Simulation summary

LDA gives a (101) slab of YCu4Al2 (space group #139) (4.0 Å film) (remark: doubtful: it includes the strain energy of another functional's geometry) a γ_surf of 1.77 J/m2. r2SCAN+D4+SOC predicts that the (11-20) surface of CsAcTe2 (space group R-3m) (4.8 Å film) (remark: doubtful: it includes the strain energy of another functional's geometry) has a γ_surf of 0.41 J/m2. PET-OMat-S (machine-learned potential) predicts that a (010) slab of Ti5VRh6 (space group #71) (10.3 Å film) has a γ_surf of 2.41 J/m2. HSE06 predicts that a (110) slab of Fe5Pt4Pd (space group #123) (3.8 Å film) (remark: doubtful: it includes the strain energy of another functional's geometry) has a γ_surf of 1.94 J/m2. PBEsol predicts that a (10-11) slab of Hf2Zr3N4 (space group #164) (10.9 Å film) has a γ_surf of 2.32 J/m2. HSE06 gives a (11-20) slab of Be6NiZn (space group #166) (7.3 Å film) (remark: doubtful: it includes the strain energy of another functional's geometry) a γ_surf of 1.77 J/m2. rSCAN predicts that the (11-20) surface of Cs2LiIrBr6 (space group P-3m1) (14.9 Å film) (remark: doubtful: it includes the strain energy of another functional's geometry) has a γ_surf of 0.16 J/m2. r²SCAN gives the (010) surface of IrGaAl4 (space group I41/amd) (6.3 Å film) a γ_surf of 1.44 J/m2. WC gives a (100) slab of HfRu2Si2 (space group #139) (6.1 Å film) (remark: doubtful: it includes the strain energy of another functional's geometry) a γ_surf of 2.63 J/m2. r²SCAN predicts that a (11-20) slab of Rh3Cu (space group #166) (4.0 Å film) has a γ_surf of 2.40 J/m2. WC predicts that a (10-10) slab of Zr6VGa2 (space group #189) (19.6 Å film) (remark: doubtful: it includes the strain energy of another functional's geometry) has a γ_surf of 1.80 J/m2. r2SCAN+rVV10 gives a (110) slab of cadmium telluride (CdTe) (space group #61) (9.0 Å film) a γ_surf of 0.39 J/m2.